Task: estimate the r2SCAN result for BaSr4Ni (No. 15).
Answer: d ln μ/d ln V of the magnetic moment μ -0.76 and inverse volume compressibility 12.2 GPa

Q: What does r2SCAN give for SrPdAsO6 (P312)?
A: The d ln μ/d ln V of the magnetic moment μ is 0.09 and the inverse volume compressibility is 105 GPa.

Task: estimate the r2SCAN result for Cr2RhIr (Pmm2).
Answer: d ln μ/d ln V of the magnetic moment μ 1.76 and inverse volume compressibility 202 GPa

Task: estimate the r2SCAN result for Mo3Mn (No. 223).
Answer: d ln μ/d ln V of the magnetic moment μ 1.35 and inverse volume compressibility 224 GPa

Q: What does r²SCAN+U give for MnSn2TeO8 (No. 65)?
A: The d ln μ/d ln V of the magnetic moment μ is 0.04 and the inverse volume compressibility is 184 GPa.

Q: What does r2SCAN give for Hf2Ag3 (No. 129)?
A: The d ln μ/d ln V of the magnetic moment μ is 0.56 and the inverse volume compressibility is 129 GPa.

Q: What does r2SCAN give for PdRhO4 (No. 14)?
A: The d ln μ/d ln V of the magnetic moment μ is 0.27 and the inverse volume compressibility is 214 GPa.

Q: What does r2SCAN give for Sr4BiO6 (No. 167)?
A: The d ln μ/d ln V of the magnetic moment μ is 0.04 and the inverse volume compressibility is 80.6 GPa.

Task: estimate the r2SCAN result for CaMnFeC2 (No. 119).
Answer: d ln μ/d ln V of the magnetic moment μ -0.11 and inverse volume compressibility 118 GPa

Q: What does r2SCAN give for Y7Au2Se2 (No. 44)?
A: The d ln μ/d ln V of the magnetic moment μ is -0.18 and the inverse volume compressibility is 66.2 GPa.

Q: What does r2SCAN give for TmCo3B2 (No. 191) (remark: 4f moments left out)?
A: The d ln μ/d ln V of the magnetic moment μ is 3.17 and the inverse volume compressibility is 217 GPa.

Task: estimate the r2SCAN result for Ca2CoCu3Ge4 (No. 115).
Answer: d ln μ/d ln V of the magnetic moment μ 1.11 and inverse volume compressibility 85.8 GPa